{"formula": "La3FeC3", "sg": "Cmcm", "case": "(001) surface, 8.2 Å film", "xc": "PET-OMat-S (machine-learned potential)", "γ_surf [J/m²]": 0.68}
{"formula": "KLiS", "sg": "P4/nmm", "case": "(100) surface, 8.5 Å film", "xc": "r²SCAN+rVV10", "remark": "doubtful: it includes the strain energy of another functional's geometry", "γ_surf [J/m²]": 0.56}
{"formula": "Ag7AuAl2Sb", "sg": "Cm, #8", "xc": "r²SCAN", "K_0 [GPa]": 96}
{"formula": "Ca2Ti3O8", "sg": "C2/m", "case": "(110) surface, 10.4 Å film", "xc": "rigid-ion Morse (force field)", "γ_surf [J/m²]": 1.25}